First-principles data

Calculations on a Zn atom (bonded to 4 O; 2.91 Å from the defect) at an O vacancy holding one H (charge +1; as H on metal; the missing O was bonded to 1 Ga and 3 Zn; nearest metals Ga at 1.8 Å, Zn at 1.9 Å, Zn at 2.9 Å, Zn at 3.1 Å and Ga at 3.3 Å) in amorphous InGaZnO4 (cooled at 3 K/ps) with HSE06 on r²SCAN geometries (remark: such values missed their lab check; a learned potential made the glass; includes a lasting rearrangement of the glass; the sign means little, as η is near 1) yield a nuclear quadrupole coupling constant C_Q of ⁶⁷Zn of -24.2 MHz.